DFT results

Q: What does r2SCAN on r2SCAN+rVV10 geometries give for a surface O atom (bonded to 3 Si; 3.6 Å below the adsorbate-free surface's top heavy atom) beside intact adsorbed BF3 on dried non-crystalline SiO2 with strained, surface-exposed Si and free OH at an areal density of 1.4 nm⁻² (adsorbed at an areal density of 0.69/nm²) (remark: one small patch, and a learned potential made the glass; the surface is metastable, as it has a lower form; at best metastable, as a reacted form is lower)?
A: The O Bader charge (ground state) is -1.67 e and the Bader charge on core-ionised O, counting the hole's positive charge is -0.99 e.